First-principles data

harmonic transition-state theory on rev-vdW-DF2 gives the reaction CH2NH2* → CH2NH* + H* on Al-terminated D023-ZrAl3(110) (remark: this method missed its lab check on barriers) a log10(kf/s⁻¹) at 200 °C of 0.2, a log10(kf/s⁻¹) at 300 °C of 2.4, a log10(kf/s⁻¹) at 400 °C of 4.0 and a log10(k_rev/s⁻¹) at 300 °C, per site at unit coverages of 3.4. harmonic transition-state theory on RPBE//rev-vdW-DF2 gives the reaction RuCp(CO)2* → Ru(CO)2* + (Cp)* on Ru(10-15) (remark: an adsorbate's ring lies on the surface, and has nearly left its metal) a log10(kf/s⁻¹) at 200 °C of 8.0, a log10(kf/s⁻¹) at 300 °C of 8.8 and a log10(kf/s⁻¹) at 400 °C of 9.4. harmonic transition-state theory on r2SCAN+rVV10//rev-vdW-DF2 predicts that SiH4* → SiH3* + H* on acac-precovered Ir(211) (1.6 acac/nm²) (1.82 nm² cell, acac: acetylacetonate) (remark: the same calculation in rev-vdW-DF2 missed its lab check on clean surfaces' barriers; the layer rearranges into a lower form than its reference; it may split as it lands; the layer has a lower arrangement that the search missed; counts from the reactant's rearranged layer; the search may have missed a lower arrangement of the layer; the saddle is mainly another motion than the bond's breaking; further bonds break past the saddle) has a log10(kf/s⁻¹) at 200 °C of 7.8, a log10(kf/s⁻¹) at 300 °C of 8.4 and a log10(kf/s⁻¹) at 400 °C of 8.8. harmonic transition-state theory on RPBE//rev-vdW-DF2 predicts that breakdown of Al(CH3)3F already adsorbed on molybdenum (321) into Al(CH3)2F* and CH3* (remark: a bond is so stretched that an adsorbate may be little more than its pieces) has a log10(kf/s⁻¹) at 200 °C of 12.8, a log10(kf/s⁻¹) at 300 °C of 12.8 and a log10(kf/s⁻¹) at 400 °C of 12.8. harmonic transition-state theory on r2SCAN+rVV10//rev-vdW-DF2 predicts that the reaction Ti(N(CH3)2)2Cl2* + H* → Ti(N(CH3)2)2Cl* + HCl* on Si/Ti-terminated C54-TiSi2(131) (axes a < b < c) (remark: the same calculation in rev-vdW-DF2 missed its lab check on barriers; a reactant or product has no intact minimum) has a log10 of the forward rate constant in s⁻¹ at 200 °C, per site at unit coverages of -2.6, a log10 of the forward rate constant in s⁻¹ at 300 °C, per site at unit coverages of 0.5 and a log10 of the forward rate constant in s⁻¹ at 400 °C, per site at unit coverages of 2.6. harmonic transition-state theory on rev-vdW-DF2 predicts that the reaction AlH(Me-amd)* → Al(Me-amd)* + H* on Al-terminated Ni2Al3(10-11) (Me-amd: N,N'-dimethylacetamidinate) (remark: this method missed its lab check on barriers) has a log10(kf/s⁻¹) at 200 °C of 2.5, a log10(kf/s⁻¹) at 300 °C of 4.3, a log10(kf/s⁻¹) at 400 °C of 5.6 and a log10(k_rev/s⁻¹) at 300 °C, per site at unit coverages of 5.7. harmonic transition-state theory on optB88-vdW//rev-vdW-DF2 predicts that the reaction Si3H8* + F* → SiH3SiH2SiH2* + HF* on Si-terminated Mo3Si(110) precovered with 14.8 F per nm² (1.35 nm² cell) (remark: the same calculation in rev-vdW-DF2 missed its lab check on clean surfaces' barriers; the surface itself rearranges; the layer rearranges into a lower form than its reference; it may split as it lands; the layer has a lower arrangement that the search missed; the barrier may be too high, as the path starts above the reactants' lowest state; the layer rearranges into a higher form than its reference, and a lower one may exist; may include a further rebuilding of the surface) has a log10 of the forward rate constant in s⁻¹ at 200 °C, per site at unit coverages of -18.0, a log10 of the forward rate constant in s⁻¹ at 300 °C, per site at unit coverages of -13.1 and a log10 of the forward rate constant in s⁻¹ at 400 °C, per site at unit coverages of -9.6. harmonic transition-state theory on rev-vdW-DF2 predicts that the reaction SiBrI2* → SiBrI* + I* on Si-terminated HfSi(210) (axes b < c < a) (remark: this method missed its lab check on barriers) has a log10(kf/s⁻¹) at 200 °C of 12.0, a log10(kf/s⁻¹) at 300 °C of 12.1, a log10(kf/s⁻¹) at 400 °C of 12.1 and a log10(k_rev/s⁻¹) at 300 °C, per site at unit coverages of 8.7. harmonic transition-state theory on RPBE//rev-vdW-DF2 predicts that the reaction Rh(C2H4)2(acac)* → Rh(C2H4)2* + acac* on Rh(211) precovered with 11.2 H per nm² (1.78 nm² cell, acac: acetylacetonate) (remark: may be too fast, as any rise to the separated fragments isn't counted; the reactant is unbound in this method, so this means little) has a log10(kf/s⁻¹) at 200 °C of 9.5, a log10(kf/s⁻¹) at 300 °C of 10.3 and a log10(kf/s⁻¹) at 400 °C of 10.9. harmonic transition-state theory on r2SCAN+rVV10//rev-vdW-DF2 predicts that the reaction Al(CH3CH(CH2)CH3)3* → Al(CH3CH(CH2)CH3)2* + CH3CH(CH2)CH3* on Al-terminated RuAl(100) precovered with 1.9 tmm per nm² (1.61 nm² cell, tmm: trimethylenemethane) (remark: the same calculation in rev-vdW-DF2 missed its lab check on clean surfaces' barriers; may be too fast, as any rise to the separated fragments isn't counted) has a log10(kf/s⁻¹) at 200 °C of 1.7, a log10(kf/s⁻¹) at 300 °C of 3.4 and a log10(kf/s⁻¹) at 400 °C of 4.6. harmonic transition-state theory on rev-vdW-DF2 gives the reaction Ni(EtCp)2* → Ni(cyclo[C(CHCH3)CHCHCHCH])(EtCp)* + H* on Ni/Si-terminated NiSi(111) precovered with 7.8 Ni per nm² (1.54 nm² cell) (remark: this method missed its lab check on clean surfaces' barriers; an adsorbate's ring lies on the surface, and has nearly left its metal; may be too fast, as any rise to the separated fragments isn't counted) a log10(kf/s⁻¹) at 200 °C of 5.4, a log10(kf/s⁻¹) at 300 °C of 6.8 and a log10(kf/s⁻¹) at 400 °C of 7.8. harmonic transition-state theory on optB88-vdW//rev-vdW-DF2 predicts that the reaction Si3H8* → SiH3SiH2* + SiH3* on Si-terminated NbSi2(10-12) precovered with 7.8 CH3 per nm² (1.53 nm² cell) (remark: the same calculation in rev-vdW-DF2 missed its lab check on clean surfaces' barriers; the surface itself rearranges; it may split as it lands; the saddle has no imaginary mode on a rigid slab; the layer rearranges into a higher form than its reference, and a lower one may exist; may include a further rebuilding of the surface; further bonds break past the saddle) has a log10(kf/s⁻¹) at 200 °C of -4.4, a log10(kf/s⁻¹) at 300 °C of -1.9 and a log10(kf/s⁻¹) at 400 °C of -0.2.